First-principles data

- surface oxygen on a monolayer Pt film on Ru(0001) after 30 × 10⁻⁶ Torr·s of O2 at 400 K: kinetic Monte Carlo on the mean of r2SCAN and BEEF-vdW O_ads coverage 0.00 ML
- atomic oxygen on the W(110) surface following a 3 L O2 exposure at 300 K: kinetic Monte Carlo on r2SCAN (VASP) O_ads coverage 0.089 ML
- atomic oxygen on the Ru(0001) surface following a 1 L O2 exposure at 300 K: kinetic Monte Carlo on BEEF-vdW (VASP) O_ads coverage 0.26 ML
- surface oxygen on a monolayer Pt film on Ir(111) after 1000 × 10⁻⁶ Torr·s of O2 at 450 K: kinetic Monte Carlo on PET-MAD (a learned potential) O_ads coverage 0.43 ML